## Ni at the Σ11 (113) symmetric tilt grain boundary about [1-10] in bcc Mo, one solute atom per 0.99 nm²
r2SCAN meta-GGA results
remark: not checked against measurements
segregation energy to the free surface, referenced to a substitutional solute in bulk Mo, most favourable site on either fracture surface (negative favours segregation): -1.48 eV